Task: estimate the r2SCAN+rVV10 result for C4H6AgN3O3S (space group P-1).
Answer: pressure coefficient of the band gap dE_g/dP -16.7 meV/GPa, calculated band gap volume deformation potential 0.29 eV, calculated volume deformation potential of the minimum direct band gap 0.38 eV and bulk modulus 17.0 GPa

Q: What does r2SCAN+rVV10 shifted to the HSE06 gap give for Bi$_{2}$CuS$_{3}$ (space group P$\bar{1}$, triclinic)?
A: The real part of the refractive index at 589 nm with the electric field 31° off the b axis is 3.73, the 589 nm refractive index along an indicatrix axis inclined at 47° to a is 3.92 and the principal refractive index at 589 nm (axis inclined 35° to c) is 4.47.

Task: estimate the r2SCAN+rVV10 shifted to the HSE06 gap result for Ca2Sn2Se5 (space group Cmc21).
Answer: refractive index at 589 nm for light polarized along a 3.16, refractive index along the b axis at 589 nm 2.90 and refractive index n in the crystallographic c direction at λ = 589 nm 3.17

Task: estimate the r2SCAN result for Fe$_{14}$IrGe (space group Cmmm, orthorhombic).
Answer: DOS(E$_{F}$) 0.56 per eV per atom

Q: What does r2SCAN give for RaCe$_{2}$EuO$_{6}$ (space group Pmc2$_{1}$, orthorhombic)?
A: The formation energy from the elements is -3.39 eV/atom.

Q: What does r2SCAN shifted to the HSE06 gap give for Sr$_{2}$Mg$_{3}$H$_{10}$ (space group C2/m, monoclinic)?
A: The principal refractive index at 589 nm (axis inclined 35° to c) is 1.99, the 589 nm refractive index along an indicatrix axis inclined at 14° to a is 2.01 and the refractive index along the b axis at 589 nm is 2.01.

Q: What does r2SCAN give for ScPd$_{2}$In$_{3}$ (space group Pmc2$_{1}$, orthorhombic)?
A: The optical reflectivity R at 450 nm is 61 %, the optical reflectivity R at 550 nm is 63 %, the optical reflectivity R at 633 nm is 65 % and the optical reflectivity R at 650 nm is 65 %.

Task: estimate the r2SCAN result for SrPd5Si3 (space group Cmcm).
Answer: imaginary dielectric function ε$_{2}$ (interband only) at 0.5 eV 63, imaginary dielectric function ε$_{2}$ (interband only) at 0.75 eV 46, imaginary dielectric function ε$_{2}$ (interband only) at 1 eV 34, imaginary dielectric function ε$_{2}$ (interband only) at 1.25 eV 29, imaginary dielectric function ε$_{2}$ (interband only) at 1.5 eV 28 and imaginary dielectric function ε$_{2}$ (interband only) at 2 eV 15

Task: estimate the r2SCAN result for Y$_{3}$Pd$_{2}$Ga$_{4}$ (space group C2/m, monoclinic).
Answer: Y 4d PDOS at E$_{F}$ (states/eV/Y atom) 0.39, Pd 4d PDOS at E$_{F}$ (states/eV/Pd atom) 0.11, Ga 4s PDOS at E$_{F}$ (states/eV/Ga atom) 0.014 and Ga 4p PDOS at E$_{F}$ (states/eV/Ga atom) 0.23

Task: estimate the r2SCAN result for La$_{3}$Ga$_{3}$Al (space group C2/m, monoclinic).
Answer: lanthanum 5d occupation number per atom 2.1, E$_{F}$-referenced center of mass of the occupied La 5d partial DOS -1.56 eV, lanthanum 4f occupation number per atom 0.1, E$_{F}$-referenced center of mass of the occupied La 4f partial DOS -1.10 eV, gallium 4s occupation number per atom 1.1 and E$_{F}$-referenced center of mass of the occupied Ga 4s partial DOS -6.00 eV

Task: estimate the r2SCAN+U+rVV10 result for Tl$_{2}$CoCl$_{2}$F$_{2}$ (space group C2/m, monoclinic).
Answer: largest sphere-integrated spin magnetic moment 2.55 Bohr magnetons

Q: What does r2SCAN give for Hf$_{2}$Ni$_{2}$Cu$_{2}$InAl (space group P$\bar{4}$m2, tetragonal)?
A: The highest zero-field quadrupole resonance frequency of the Al nuclei is 0.136 MHz.

Q: What does r2SCAN give for MoPt$_{3}$Si$_{4}$ (space group Pnma, orthorhombic)?
A: The ε′(633 nm) is 14 and the ε$_{2}$ at 633 nm is 15.

Q: What does r2SCAN give for Cu$_{3}$S$_{2}$F$_{2}$ (space group P2$_{1}$/c, monoclinic)?
A: The DOS(E$_{F}$) is 0.17 per eV per atom.

Task: estimate the r2SCAN shifted to the HSE06 gap result for CsCuF$_{6}$ (space group R$\bar{3}$m, rhombohedral).
Answer: refractive index n (λ → ∞) 1.84, electronic contribution to the dielectric constant 3.37, index of refraction n for 589 nm light 1.99, birefringence in the long-wavelength limit 0.069, optical anisotropy Δn (589 nm) 0.109 and Abbe number 5.5

Q: What does r2SCAN+U shifted to the HSE06 gap give for TlFeF$_{6}$ (space group P$\bar{3}$1c, trigonal)?
A: The refractive index n (λ → ∞) is 1.62, the electronic contribution to the dielectric constant is 2.64, the index of refraction n for 589 nm light is 1.65, the birefringence in the long-wavelength limit is 0.022, the optical anisotropy Δn (589 nm) is 0.025 and the Abbe number is 32.

Task: estimate the r2SCAN result for EuZrS$_{3}$ (space group Pnma, orthorhombic).
Answer: imaginary dielectric function ε$_{2}$ (interband only) at 3 eV 7.4 and imaginary dielectric function ε$_{2}$ (interband only) at 5 eV 5.7

Task: estimate the r2SCAN result for Mg$_{4}$Rh$_{3}$ (space group I4/mmm, tetragonal).
Answer: bare conduction-electron plasma energy E$_{p}$ 5.72 eV, smallest eigenvalue of the unscreened plasma frequency tensor 5.56 eV, lowest plasmon frequency 14.65 eV, plasmonic FOM (−Re ε/Im ε) at 633 nm 0.44, fraction of incident sunlight absorbed by an opaque specimen 36 % and T$_{lum}$ (film thickness 10 nm) 34 %

Task: estimate the r2SCAN+rVV10 result for the 119Sn Mössbauer parameters of LaSn$_{2}$Bi$_{3}$ (space group Pmc2$_{1}$, orthorhombic).
Answer: average Mössbauer isomer shift (IS) referenced to CaSnO$_{3}$ or SnO$_{2}$ 2.50 mm/s

Task: estimate the r2SCAN result for Ir$_{2}$Cu$_{3}$ (space group R$\bar{3}$m, rhombohedral).
Answer: optical reflectivity R at 450 nm 67 %, optical reflectivity R at 550 nm 70 %, optical reflectivity R at 633 nm 73 % and optical reflectivity R at 650 nm 73 %

Task: estimate the r2SCAN result for Na$_{3}$Cu(NO$_{3}$)(P$_{2}$O$_{7}$)·3H$_{2}$O (space group P2$_{1}$/m, monoclinic).
Answer: elastic constant C$_{44}$ 22.1 GPa, elastic constant C$_{55}$ 15.6 GPa, elastic constant C$_{66}$ 13.8 GPa, elastic constant C$_{15}$ 8.5 GPa, elastic constant C$_{25}$ -3.7 GPa and elastic constant C$_{35}$ 2.2 GPa

Task: estimate the r2SCAN result for CeAmIn$_{6}$ (space group P4/mmm, tetragonal).
Answer: average volume per atom 25.7 A^3/atom

Q: What does r2SCAN give for LaAlF$_{6}$ (space group Fm$\bar{3}$m, cubic)?
A: The K$_{0}$ is 87 GPa.

Q: What does r2SCAN give for Fr$_{2}$OsO$_{2}$F$_{4}$ (space group C2/m, monoclinic)?
A: The m$_{e}$*[010] is 2.5 m0, the m$_{e}$* at 18° from the ab-plane normal is 18 m0 and the m$_{e}$* (18° from [100]) is 28 m0.

Q: What does r2SCAN give for BaCdV$_{2}$O$_{7}$ (space group Pnma, orthorhombic)?
A: The energy above the convex hull is 2 meV/atom, the atomization energy per atom is 5.55 eV/atom and the crystal density is 4.72 g/cm3.

Task: estimate the r2SCAN result for CaPd2Au (space group P4/mmm).
Answer: magnitude of C$_{Q}$(Pd) 142 MHz and highest zero-field quadrupole resonance frequency of the Pd nuclei 42.5 MHz

Q: What does r2SCAN+rVV10 give for Cs$_{5}$Rb$_{3}$Br$_{8}$ (space group R$\bar{3}$m, rhombohedral)?
A: The formation energy from the elements is -2.00 eV/atom.

Task: estimate the r2SCAN+rVV10 result for C$_{32}$H$_{32}$N$_{2}$O$_{4}$S$_{4}$ (space group P$\bar{1}$, triclinic).
Answer: C–H nearest-neighbor distance 1.08 angstrom, C–O nearest-neighbor distance 1.21 angstrom, C–C nearest-neighbor distance 1.37 angstrom, C–N nearest-neighbor distance 1.40 angstrom and C–S nearest-neighbor distance 1.70 angstrom

Q: What does r2SCAN give for weberite-type Ag$_{2}$Te$_{2}$O$_{7}$?
A: The imaginary dielectric function ε$_{2}$ (interband only) at 3 eV is 1.9 and the imaginary dielectric function ε$_{2}$ (interband only) at 5 eV is 1.5.

Task: estimate the r2SCAN result for InGa$_{3}$Sn$_{3}$ (space group R$\bar{3}$, rhombohedral).
Answer: CIE 1976 lightness 93, CIELAB a* 0.00, CIELAB b* (+ yellow, − blue) 0.00 and C*$_{ab}$ 1

Task: estimate the r2SCAN result for Sc4Ag2ZnGa (space group R-3m).
Answer: maximum ρλ over the transport axes 14.2 ×10⁻¹⁶ Ω m²

Task: estimate the r2SCAN result for LaPt$_{2}$Ga (space group Pnma, orthorhombic).
Answer: ratio of absorption cross-section to particle volume for a small sphere suspended in water at wavelengths of 400 to 700 nm 15 μm²/μm³ and ratio of absorption cross-section to particle volume for a small sphere suspended in water at wavelengths of 700 to 1350 nm 5.3 μm²/μm³